Calculated properties

| Formula | Space group | System | Theory | Remark | Result |
|---|---|---|---|---|---|
| stannite Cu2ZnSiTe4 | I-42m, #121 | Ni_Zn center, substituted fraction x = 1/4 | HSE06 | doubtful: it includes the strain energy of another functional's geometry | substitution energy 0.81 eV |
| Mg3BN3 | P4/mmm | (110) surface, 8.7 Å film | HISS | - | ionization potential (IP) 4.65 eV |
| Ba6Mg2In | Fmmm, #69 | (1 1 0) surface, film thickness 11.2 Å | PBEsol | - | work function Φ 2.47 eV |
| ScCoP | Pnma, #62 | neutral V_Co center, 24-atom cell, chemical potentials of the pure elements | r2SCAN | - | E_f 0.42 eV |
| LaYPS | R3m, #160 | Se_S center, substituted fraction x = 1/7 | PBEsol | - | density of states N(E) averaged over approximately E_F ± 0.4 eV 0.351 states/eV per atom |
| Zr3N2 | Immm, #71 | neutral V_Zr center (site 1 of 2), periodic cell with 35 atoms | r2SCAN | - | average outward displacement of the defect's nearest neighbors 0.073 angstrom; max. displacement of host atoms 0.075 angstrom |
| VPd3 | P6_3/mmc, #194 | (0001) surface, film thickness 4.4 Å | PBEsol+SOC | - | magnetization M 0.37 Bohr magnetons per atom |
| PtNiCu3 | Imm2 | (010) surface, 7.0 Å film | LDA | - | work function Φ 5.21 eV |
| Sr2Ga2Al | C2/m | (010) surface, 4.6 Å film | PBEsol | - | specific surface energy 0.74 J m-2 |
| In2CoNiSb2 | R3m | - | r2SCAN | - | ΔH_f -0.10 eV per atom |
| NaLiTe | Pnma, #62 | (0 1 0) surface, film thickness 11.4 Å | rSCAN | doubtful: it includes the strain energy of another functional's geometry | specific surface energy 0.43 J m-2 |
| YbNiGa | Pnma, #62 | - | HSE06 | - | theoretical bandgap energy 0.00 eV |